Computed values

At the r2SCANh level, ZrTa7V7WO40 (space group P1) shows a net moment of 0.00 μB/atom.
According to DFT-r2SCAN, tetragonal Ni4IrB3 (001) (space group I4/mcm) (NSP calculation) (remark: perhaps lowered by a distortion) has a surface energy of 1.82 J/m2.
According to r2SCAN+rVV10, tetragonal AuInTe2 (space group P-4m2) has a net moment of 0.00 μB/atom.
According to DFT-r2SCAN, monoclinic Mn5Co3B32 (space group P2/m) has a shear modulus of 221 GPa and a Young's modulus of 522 GPa.
At the DFT-r2SCAN level, trigonal Ba2Gd5Sb3Te4 (space group P3m1) shows a density of 6.80 g/cm³, an energy above competing phases of 59 meV/atom, a cohesive energy of 4.53 eV/atom and a states at Fermi level of 0.21 per eV per atom.
According to DFT-r2SCAN, rhombohedral Ti9C8 (2-1-16) (space group R-3) has a work function of 4.06 eV.
According to DFT-r2SCAN, orthorhombic monostrontium ruthenate (space group Cmcm) has a largest atomic moment of 0.84 μB, a magnetisation of 0.00 T and a lead of parallel spins over the best other order of -107 meV per magnetic atom. Measurements on SrRuO3 (orthorhombic perovskite, Pnma) find a saturation magnetisation of 0.201 T (low-temperature value). Measurements on SrRuO3 (perovskite, Pnma) find an ordered moment of 1.4 μB (for Ru, neutron diffraction).
According to r2SCAN+rVV10, rhombohedral Na3(OH)Te (space group R3m) has a bulk modulus of 31 GPa.
At the DFT-r2SCAN level, tetragonal Rh3Cu (space group I4/mmm) shows a bulk modulus of 249 GPa.
According to DFT-r2SCAN, cubic LiHf3N4 (space group Pm-3m) has a shear modulus of 194 GPa and a Young's modulus of 464 GPa.
At the DFT-r2SCAN level, monoclinic hafnium zirconate (space group P2_1/c) shows a bulk modulus of 233 GPa.
At the DFT-r2SCAN level, Cr2MnC2 (space group Pnma) shows a shear modulus of 169 GPa and a Young's modulus of 399 GPa.
At the DFT-r2SCAN level, orthorhombic SmThGe2 (space group Amm2) (remark: 4f levels left out) shows a calculated band gap of 0.00 eV.
At the derived from HSE06, and from the study of doping limits (r2SCAN+rVV10, against HSE06's band edges) level, monoclinic LiAl5Sb4Te2 (space group C2) shows a span between the two doping limits of 0.45 eV.
According to DFT-r2SCAN, Sr5Zr3F22 (space group P21212) has a net moment of 0.00 μB/atom.
At the DD-RSH-CAM with spin-orbit coupling level, Cu2ZnHfTe4 (space group I-4) shows a calculated band gap of 1.62 eV.
According to DFT-r2SCAN, Ti2Nb2Re2HgBi (space group Pmma) has a volume of 19.4 Å³/atom.
According to DFT-r2SCAN, hexagonal BaC6 (space group P6_3/mmc) has a shear modulus of 95 GPa and a Young's modulus of 235 GPa.
According to r2SCAN+D4, trigonal AlTiTe3Cl (0001) (space group P-3m1) has a work function of 6.55 eV.
According to DFT-HSE06, monoclinic Al3SbI6 (space group P2_1) has a calculated band gap of 3.34 eV.
According to DFT-r2SCAN, trigonal Mg9W12(OH)2S24Br16 (0001) (space group P3) (alternative termination) has a surface energy of 0.02 J/m2.
According to r2SCAN+rVV10, tetragonal Hg2SnGeAs4 (space group I-4) has a volume of 26.5 Å³/atom.
At the DFT-r2SCAN level, rhombohedral Sc2Al2Si3 (space group R-3m) shows a volume of 19.1 Å³/atom.
At the DFT-r2SCAN level, monoclinic V9S16 (space group Pm) shows a density of 3.59 g/cm³, an energy above competing phases of 72 meV/atom and a cohesive energy of 4.63 eV/atom.